Calculated properties

## half-Heusler ErPdBi
PBE+D3 results
mean atomic volume: 24.0 A^3/atom

## zircon-type erbium(III) phosphate
HSE06+D3 results
remark: 4f levels left out
calculated bandgap: 8.24 eV